Simulation summary

crystal, space group, system, theory, DOS near EF (about ±0.4 eV) [states/eV per atom]
Ca₃Pt₇Cu₂, "C2/m, No. 12", -, hybrid DFT (HSE06), 0.404
Mo₇Ag, "P4/mmm, No. 123", "neutral Mo-on-Ag antisite (Mo_Ag), 32-atom supercell", DFT (r2SCAN), 0.728